DFT results

trigonal CaMg$_{2}$N$_{2}$(0001) on a cubic GaN(111)A substrate, coincidence cell 2
functional: r²SCAN+rVV10
work per unit area to separate the interface into two free surfaces: 2.56 J/m2
closest atomic contact across the interface: 2.07 angstrom
interface dipole: -1.41 eV

hexagonal Sr(0001) on a cubic La(111) substrate
functional: r²SCAN+rVV10
work per unit area to separate the interface into two free surfaces: 1.31 J/m2
closest atomic contact across the interface: 3.71 angstrom
work function difference (Sr minus La): -0.565 eV

Fm-3m SrS(100) on R3m InGaZnO4(11-20)
functional: r²SCAN+rVV10
work per unit area to separate the interface into two free surfaces: 0.737 J/m2
closest atomic contact across the interface: 2.47 angstrom
interface dipole: -1.15 eV

R-3m RbHoS2(0001) on Fm-3m MgO(100)
functional: r²SCAN+rVV10
work per unit area to separate the interface into two free surfaces: 0.146 J/m2
closest atomic contact across the interface: 3.75 angstrom
interface dipole: -0.0639 eV

tetragonal Ba$_{2}$Nb$_{5}$O$_{9}$(001) on a cubic GeTe(100) substrate
functional: r²SCAN+rVV10
remark: this method failed a lab check: work of separation
work per unit area to separate the interface into two free surfaces: 0.928 J/m2

R-3m PdCoO2(01-12) on Pm-3m LiTl(110)
functional: r²SCAN+rVV10
work per unit area to separate the interface into two free surfaces: 2.15 J/m2
closest atomic contact across the interface: 1.89 angstrom
work function difference (PdCoO$_{2}$ minus LiTl): 1.52 eV

cubic YB$_{12}$(110) on a cubic C(100) substrate, coincidence cell 3
functional: r²SCAN+rVV10
remark: this method failed a lab check: work of separation
work per unit area to separate the interface into two free surfaces: 5.34 J/m2

full-Heusler Co$_{2}$FeAl(100) on a B1 LiF(100) substrate
functional: r²SCAN+rVV10
remark: this method failed a lab check: work of separation
work per unit area to separate the interface into two free surfaces: 0.962 J/m2

HgCdAsBr bilayer
functional: r²SCAN+rVV10
energy per unit area required to separate the layers: 0.362 J/m2
shear stiffness: 9.82 GPa/nm
interlayer distance between facing atomic planes: 0.217 angstrom

cubic CuBr(110) on a cubic SiGe(110) substrate
functional: r²SCAN+rVV10
work per unit area to separate the interface into two free surfaces: 1.17 J/m2
closest atomic contact across the interface: 2.20 angstrom
interface dipole: -0.0301 eV

P-6m2 WC(10-10) on P4/mmm MnPt(001)
functional: r²SCAN+rVV10
work per unit area to separate the interface into two free surfaces: 4.76 J/m2
closest atomic contact across the interface: 2.07 angstrom
work function difference (WC minus MnPt): 1.08 eV

tetragonal Ta$_{2}$Ni(110) on a tetragonal ZnF$_{2}$(101) substrate
functional: r²SCAN+rVV10
remark: this method failed a lab check: work of separation
work per unit area to separate the interface into two free surfaces: 2.40 J/m2